Calculated properties

Calculations on interstitial Cr in rutile SnO2 (P42/mnm) with r2SCAN meta-GGA (remark: this charge state isn't settled) yield a nearest-neighbour Cr–O distance, charge state +4 of 1.88 Å and a nearest-neighbour Cr–O distance, charge state +3 of 1.90 Å.